First-principles data

| formula | space group | method | compression modulus [GPa] | observed |
|---|---|---|---|---|
| Cs5Bi2Sb2 | C2/m | r2SCAN+rVV10 | 13 | - |
| rock-salt scandium monoantimonide | - | r2SCAN+rVV10 | 73 | bulk modulus 58 GPa |
| Nd2RhCu | P21/m | r²SCAN | 73 | - |
| V-phase Nb4Ni4Si7 | - | r²SCAN | 211 | - |
| Sc2Co3Al | R-3m | r²SCAN | 122 | - |
| BaMg5Sb4 | P-3m1 | r2SCAN+rVV10 | 44 | - |
| Cr5B2P | I4/mcm | r²SCAN | 176 | - |
| W3Al2Si4 | C2 | r²SCAN | 215 | - |
| Hg4Se3S | P3221 | r2SCAN+rVV10 | 25 | - |
| CeMn4Al8 | I4/mmm | r²SCAN | 87 | - |
| ZrTi2O6 | P1 | r²SCAN | 176 | - |
| Co3AlSi5 | C2/c | r²SCAN | 181 | - |
| γ-Nb4N3 | I4/mmm | r²SCAN | 301 | - |
| KNa8Tl4 | I4/mmm | r²SCAN | 15 | - |
| 2H-SiC | P63mc | r2SCAN+rVV10 | 230 | SiC (β (cubic), F-43m): bulk modulus 210 GPa |
| CdIn2GeP4 | I-42m | r2SCAN+rVV10 | 73 | - |